{"compound": "GeTeSe", "space_group": "P21/c", "method": "r2SCAN+D4", "bulk elastic modulus [GPa]": 13}
{"compound": "monoclinic Au2Sb2Sr", "space_group": "P21/m, #11", "method": "isotropic Eliashberg theory in r2SCAN", "isotropic Eliashberg Tc (r2SCAN) [K]": 1.1}
{"compound": "white P", "space_group": "P-1", "method": "HSE06 hybrid DFT", "theoretical band-gap energy [eV]": 3.77, "experimental value": "band gap = 1.9 eV (fibrous red phosphorus)"}
{"compound": "orthorhombic barium monoferrite", "space_group": "Cmc21, #36", "system": "temperature: 300, grain: 50, mass of: Ba, mass: 55.9", "method": "Boltzmann equation in r2SCAN+U, with Ba's mass set to 55.9", "mean relative phonon linewidth at 300 K (BTE, r2SCAN+U, one element's mass changed) [%]": 2.34, "off-diagonal fraction of the phonon thermal conductivity at 300 K in an r2SCAN+U BTE calculation with the mass of one atomic species changed [%]": 17.28, "four-phonon scattering fraction for heat-carrying phonons at 300 K (BTE, r2SCAN+U, one element's mass changed) [%]": 9.8, "κ-weighted median phonon MFP at 300 K with mass substitution on one element (Boltzmann transport, r2SCAN with Hubbard U) [nm]": 28.9}
{"compound": "eta-manganese(II) nitride", "system": "(110) facet", "method": "r2SCAN meta-GGA", "surface energy γ [J m-2]": 1.01}
{"compound": "orthorhombic O8Si2V3", "space_group": "Cmce, #64", "system": "start: HSE06", "method": "DFT (HSE06)", "HSE06 starting-point band gap for G0W0 [eV]": 1.83}
{"compound": "cubic Tl7Tm", "space_group": "Fm-3m, #225", "method": "r2SCAN meta-GGA", "volume [A^3/atom]": 27.9}
{"compound": "cubic HgTe4Zn3", "space_group": "P-43m, #215", "method": "r2SCAN+rVV10", "density [g/cm³]": 6.35, "energy above the convex hull of competing phases [meV/atom]": 10, "energy of cohesion [eV/atom]": 2.41}
{"compound": "Sr3Ga2As4", "space_group": "C2/c", "method": "AMSET (on r2SCAN's bands)", "electron drift mobility in the photodiode [cm2/V·s]": 70.1, "mobility μp of holes in the photodiode material [cm2/V·s]": 77.6}
{"compound": "monoclinic HfO4Sn", "space_group": "P2/c, #13", "method": "Kwant, on bands from HSE06 with spin-orbit coupling", "remark": "or more", "zero-bias tunneling resistance [log₁₀ of Ω cm²]": 5}
{"compound": "spinel magnesium orthogermanate", "method": "HSE06 with spin-orbit coupling where it matters, averaged at 300 K, over all directions", "direction-averaged hole mass from HSE06 [m_e]": 2.68}
{"compound": "cubic beryllium telluride", "space_group": "F-43m, #216", "method": "r2SCAN meta-GGA", "density [g/cm³]": 4.99, "energy above the convex hull of competing phases [meV/atom]": -465, "energy of cohesion [eV/atom]": 3.50, "experimental value": "density = 5.09 g/cm³, cohesive energy = 661 kJ/mol (heats of formation)"}
{"compound": "2H-gallium arsenide", "method": "G0W0 with spin-orbit coupling", "theoretical band-gap energy [eV]": 1.44, "experimental value": "GaAs (zincblende, F-43m): band gap = 1.43 eV"}
{"compound": "hexagonal FLaTe", "space_group": "P63/mmc, #194", "system": "(10-13) facet", "method": "r2SCAN meta-GGA", "surface energy γ [J m-2]": 0.63}
{"compound": "triclinic Al2Ge4O11", "space_group": "P-1, #2", "method": "r2SCAN+rVV10", "volume [A^3/atom]": 13.4}
{"compound": "monoclinic CdPSb", "space_group": "C2, #5", "method": "Boltzmann equation in r2SCAN+rVV10", "ratio of coherence conductivity κc to total lattice thermal conductivity κL at 300 K (BTE with the r2SCAN functional) [%]": 2.21, "κL anisotropy (max/min) at 300 K from the r²SCAN phonon BTE": 1.51, "300 K lattice thermal conductivity (LTC) in the lowest-κ direction from r2SCAN Boltzmann transport calculations [W/(m·K)]": 2.18, "r2SCAN Boltzmann-equation mean phonon linewidth relative to frequency at 300 K [%]": 2.10, "orientation-averaged phonon thermal conductivity at 300 K from r²SCAN Boltzmann transport calculations [W/(m·K)]": 2.57, "average κ_lat (r2SCAN+vdW, 300 K, grain size 50 nm) [W/(m·K)]": 1.3}
{"compound": "orthorhombic BaMgP2Sr", "space_group": "Cmc21, #36", "system": "temperature: 300", "method": "Boltzmann equation in r2SCAN+rVV10", "orientation-averaged phonon thermal conductivity at 300 K from r²SCAN Boltzmann transport calculations [W/(m·K)]": 3.28, "300 K lattice thermal conductivity (LTC) in the lowest-κ direction from r2SCAN Boltzmann transport calculations [W/(m·K)]": 2.38, "κL anisotropy (max/min) at 300 K from the r²SCAN phonon BTE": 1.84, "r2SCAN Boltzmann-equation mean phonon linewidth relative to frequency at 300 K [%]": 1.54, "ratio of coherence conductivity κc to total lattice thermal conductivity κL at 300 K (BTE with the r2SCAN functional) [%]": 3.44}
{"compound": "orthorhombic AlBi3S6", "space_group": "Cmc21, #36", "method": "r2SCAN+rVV10", "volume [A^3/atom]": 24.4}
{"compound": "chalcopyrite magnesium germanium phosphide", "method": "an optimally tuned hybrid with spin-orbit coupling", "theoretical band-gap energy [eV]": 2.25, "experimental value": "MgGeP2 (sphalerite, F-43m): band gap = 2.0 eV"}
{"compound": "LiAlSi", "space_group": "F-43m", "method": "r2SCAN meta-GGA", "density [g/cm³]": 1.99, "energy above the convex hull of competing phases [meV/atom]": -102, "energy of cohesion [eV/atom]": 3.54}
{"compound": "hexagonal K6PbSe4", "space_group": "P63mc, #186", "system": "(11-20) facet", "method": "r2SCAN+rVV10", "surface energy γ [J m-2]": 0.32}
{"compound": "trigonal H6Na2O6Zr", "space_group": "P-3, #147", "method": "r2SCAN+rVV10", "rigidity modulus [GPa]": 23, "E [GPa]": 57}
{"compound": "trigonal O4PbSn", "space_group": "P3121, #152", "method": "r2SCAN meta-GGA", "magnetic moment [μ_B/atom]": 0.00}
{"compound": "ScTe2", "space_group": "Immm", "system": "(010) surface", "method": "r2SCAN+rVV10", "remark": "perhaps lowered by a distortion", "surface energy γ [J m-2]": 0.48}
{"compound": "Sc2CoCuSn2", "space_group": "P-4m2", "method": "r2SCAN meta-GGA", "E_f [eV/atom]": -0.50}
{"compound": "tetragonal Hg4SSe3", "space_group": "P-4m2, #115", "method": "r2SCAN meta-GGA", "magnetic moment [μ_B/atom]": 0.00}
{"compound": "Ba3CdGa", "space_group": "Cmcm", "method": "r2SCAN+rVV10", "bulk elastic modulus [GPa]": 17}
{"compound": "triclinic AgInS5Zn3", "space_group": "P1, #1", "method": "strained cells' levels (r2SCAN, without spin-orbit coupling)", "deformation potential E_def of the valence band [eV]": 2.1}
{"compound": "orthorhombic Fe3Zn", "space_group": "Cmmm, #65", "method": "r2SCAN meta-GGA", "remark": "the magnetic order is undecided", "largest site-resolved magnetic moment [μB]": 2.82, "magnetization [T]": 0.00, "unsigned degree of spin polarisation at EF [%]": 0.00, "energy change from FM to the most stable non-FM ordering [meV per magnetic atom]": -2}
{"compound": "rhombohedral LuO2Rb", "space_group": "R-3m, #166", "method": "HSE06 hybrid DFT", "theoretical band-gap energy [eV]": 5.03}
{"compound": "orthorhombic CaIn4Rh", "space_group": "Pmma, #51", "method": "r2SCAN meta-GGA", "electron–phonon coupling constant times mean square phonon energy (r2SCAN, including any spin–orbit correction) [meV²]": 36, "logarithmic average phonon frequency ω_log in r2SCAN, including any spin-orbit correction [meV]": 10.6}
{"compound": "Hg3TeSe2", "space_group": "Cc", "method": "r2SCAN+rVV10", "theoretical band-gap energy [eV]": 0.00}